First-principles data

When Mg2InCr3S8 (space group R-3m) is calculated with DFT-r2SCAN, the ρ<sub>calc</sub> is 3.46 g/cm3, the E<sub>hull</sub> (compound itself excluded from the hull) is 18 meV atom⁻¹ and the cohesive energy (E<sub>coh</sub>) is 4.02 eV atom⁻¹.
We ran r2SCAN+rVV10, at 300 K with vibrations on rhombohedral ordered Sn<sub>0.75</sub>Ge<sub>0.25</sub>Te (space group R3m, rhombohedral) and found that its equilibrium volume at room temperature (r2SCAN + phonons) is 31.61 Å3/atom.
We ran DFT-r2SCAN on Cu63Sb (space group Fm-3m) and found that its average volume per atom is 11.6 Å3/atom.
When orthorhombic Ca<sub>5</sub>Al<sub>2</sub>Sb<sub>6</sub> (space group Pbam, orthorhombic) is calculated with DFT-HSE06, the average volume per atom is 29.3 Å3/atom.
We ran DFT-r2SCAN on K10O3I4 (space group I4/mmm) and found that its formation energy is -1.46 eV atom⁻¹.
We ran r2SCAN+rVV10 on Ti3Se3S (space group Cm) and found that its shear modulus of elasticity is 50 GPa and its elastic modulus is 123 GPa.
When the (101) surface of Ac2Ir (space group Pnma) is calculated with DFT-r2SCAN, the vacuum work function is 2.64 eV.
We ran DFT-r2SCAN on tetragonal CrNi<sub>12</sub>Zn<sub>3</sub> (space group P4/mmm, tetragonal) and found that its largest atomic magnetic moment is 2.33 Bohr magnetons, its saturation magnetization is 0.17 T, its magnitude of the spin polarisation P at the Fermi energy is 72 % and its energy gain of the FM state over the most stable alternative spin configuration is 7 meV per magnetic atom.